Computed values

| Compound | Symmetry | Theory | net magnetization [μ_B/atom] |
|---|---|---|---|
| Sr₂BiHfO₆ | P2₁/c, monoclinic | r²SCAN | 0.03 |
| MgCoFe₄O₈ | R3m, rhombohedral | r2SCAN+U | 0.50 |